Simulation summary

Compound	Symmetry	Theory	CIELAB lightness	a* coordinate in CIELAB color space	Color parameter b*	Metric chroma C*ab
cubic Ga12PtTb4	Im-3m	DFT (r2SCAN)	82	1	-1	1
YPd2In2	P4/nmm	DFT (r2SCAN)	75	6	8	10
tetragonal Ag3FeO4	I-42m	r2SCAN+U	32	-3	-22	22
rhombohedral Mg2Ni3Sb	R-3m	DFT (r2SCAN)	77	5	3	6
monoclinic As3La6SbSe2	C2/m	r2SCAN+rVV10	62	-2	0.00	2
orthorhombic B6Fe5	Cmmm	DFT (r2SCAN)	75	0.00	2	2
monoclinic La2PtSi	P2_1/m	DFT (r2SCAN)	74	0.00	4	4
orthorhombic MgSc2Zn8	Immm	DFT (r2SCAN)	83	3	1	4
Sr2ScPt4Si3	P-4m2	DFT (r2SCAN)	72	-1	2	2
ScAgZn4	P6/mmm	DFT (r2SCAN)	78	4	2	5
HfRh	Immm	DFT (r2SCAN)	76	1	7	7
tetragonal In2Mg6Sn	P4_2/mnm	DFT (r2SCAN)	94	0.00	-1	1
hexagonal ScTe	P6_3/mmc	DFT (r2SCAN)	54	20	2	20
cubic LuPd3	Pm-3m	DFT (r2SCAN)	74	-3	-9	10
tetragonal Au2Dy5Sb	I4/mcm	DFT (r2SCAN)	74	2	8	8
Ag3TiTe4	P-43m	r2SCAN+rVV10	65	-9	14	17
Sc4IrCu2Ga	R-3m	DFT (r2SCAN)	71	2	2	3
Hf5Al11	P4mm	DFT (r2SCAN)	80	2	0.00	2
SbAs2P	Pm	r2SCAN+rVV10	76	1	-3	3
tetragonal Al3Ta	I4/mmm	DFT (r2SCAN)	76	5	-1	5
monoclinic Au3Pd4	C2/m	DFT (r2SCAN)	82	1	5	5
ScAgGe	P-62m	DFT (r2SCAN)	76	-1	0.00	1
trigonal Ag2Cl9Rb3Sn	P-3m1	r2SCAN+rVV10	42	-5	1	5
monoclinic AlSi3Sr3	C2/m	DFT (r2SCAN)	72	1	-1	1
orthorhombic AlPd3Ti	Cmcm	DFT (r2SCAN)	75	3	1	3
tetragonal AlAu6Ga	I4/mmm	DFT (r2SCAN)	84	3	12	12
orthorhombic NbPtRh	Cmcm	DFT (r2SCAN)	80	1	2	3
tetragonal AlFe2	I4/mmm	DFT (r2SCAN)	77	-1	3	3
Ni6SnSi	P4/mmm	DFT (r2SCAN)	86	-1	10	10
Ca2Cu4AuGe3	P-4m2	DFT (r2SCAN)	82	3	12	13
orthorhombic CCa2Co2Si	Immm	DFT (r2SCAN)	71	2	-6	6
monoclinic Ge2S3Sc6Te	C2/m	DFT (r2SCAN)	70	-1	4	4